Calculated properties

r2SCAN+rVV10 run on bare Cu(111), HfCl4 adsorbed on a full inhibitor layer of CF3COOH (bound by CF3COOH → C2O2F3* + ½ H2; 6.1 per nm²), less one molecule per cell,, 1.48 nm² cell (remark: it binds more strongly between the inhibitors) finished: shortest distance from the molecule's Hf to an inhibitor's F = 3.21 Å, precursor Hf height relative to the top of the undisturbed layer (highest heavy atom) = 1.1 Å, net Bader charge of the adsorbed molecule = 0.07 e
r2SCAN+rVV10 run on clean ruthenium (0001) surface, HfCl4 adsorbed on a full inhibitor layer of hexafluoroacetylacetone (enol) (bound by Hhfac → C5HO2F6* + ½ H2; 2.5 per nm²), surface cell area 1.57 nm² finished: shortest distance from the molecule's Hf to an inhibitor's F = 3.09 Å, precursor Hf height relative to the top of the undisturbed layer (highest heavy atom) = 1.5 Å, net Bader charge of the adsorbed molecule = 0.03 e
r2SCAN+rVV10 run on NH2/NH-terminated amorphous Si3N4 (4.3 NH2/nm², 4.3 NH/nm²), tetrakis(dimethylamido)hafnium adsorbed on a full inhibitor layer of CF3COOH (bound by CF3COOH + NH2* → C2O2F3* + NH3; 3.4 per nm²), surface cell area 1.16 nm² (remark: one patch of a glass that a learned potential made; the slab has a lower form) finished: shortest distance from the molecule's Hf to an inhibitor's F = 3.19 Å, precursor Hf height relative to the top of the undisturbed layer (highest heavy atom) = 0.5 Å, net Bader charge of the adsorbed molecule = 0.14 e